DFT results

(010)-oriented monoclinic HfO₂ between two (001)-oriented TiN electrodes with O added at an areal density of 7.5 nm⁻², Ti on Hf's site (2.9 Å into the monoclinic HfO2(010) from the electrode's outer plane; nearest its centre are Ti at 0.0 Å, O at 1.9 Å and O at 1.9 Å) in a stack | PBEsol on r²SCAN geometries (remark: atoms' shifts narrowly missed their lab check; one small model of the interface) | defect-induced initial-state ΔEB(Hf 4f) for one atom at a distance of 3.3 Å from the defect center 0.01 eV | defect-induced initial-state ΔEB(Ti 2p) for one atom at a distance of 3.3 Å from the defect center 0.02 eV | defect-induced initial-state ΔEB(O 1s) for one atom at a distance of 3.5 Å from the defect center -0.01 eV
ordered Hf₀.₅Zr₀.₅O₂ in Pc, #7, Mg_Hf–Y_Hf pair, polar orthorhombic phase, Hf and Zr in alternate (001) planes, charge 0, spin 1/2, about C1 symmetry, nucleus: Zr with 7 O at 2.06 to 2.27 Å, 2.1 Å from the atom with the most spin | PBEsol on HSE06 geometries (remark: a lower, rearranged state exists; the isotropic part is numerically unsure by about 3 MHz; the isotropic part lacks core polarization) | a_iso(⁹¹Zr) 7.33 MHz